Calculated properties

We ran PET-OMAD-S (machine-learned potential) on VTi3Si3Ge (#6) and found that its cell volume per atom is 14.2 Å³/atom.
When Al2CO (aluminium monoxycarbide) (#187) is calculated with PBE, the cell volume per atom is 10.7 Å³/atom.
We ran MACE-MPA-0 (machine-learned potential) on Cu4ScGa3O8 (P-3m1) and found that its cell volume per atom is 12.0 Å³/atom.
We ran PBE on In4Sb2AsP (P-42m) and found that its cell volume per atom is 32.1 Å³/atom.